{"compound": "Si(100)-(2×1):H,OH (one of each per dimer, OH at the same end of every dimer in a row)", "system": "band of the C-H stretch of CH2 bonded to C and N (the lower in wavenumber of 2 such; one mode per cell) at the reacting site after the step O-H* + Hf(NEtMe)4 → O-Hf(NEtMe)3* + HNEtMe, 1.2 nm² cell", "method": "r2SCAN+rVV10", "remark": "the product may have lower forms", "average length of the bonds undergoing the stretching vibration [Å]": 1.103, "Cartesian harmonic force constant k coupling the two atoms along their bond [eV/Å²]": 26.9}
{"compound": "amorphous SiO2 with 4.1 OH per nm²", "system": "band of the O-H stretch of OH bonded to Si (one mode per cell) at the reacting site before the step O-H* + O-MoCl4* → (O)2MoCl3* + HCl (earlier: MoCl5 binds at O-H and loses Cl as HCl), 1.5 nm² cell", "method": "r2SCAN+rVV10", "remark": "one small patch, and a learned potential made the glass", "average length of the bonds undergoing the stretching vibration [Å]": 0.962, "Cartesian harmonic force constant k coupling the two atoms along their bond [eV/Å²]": 50.0}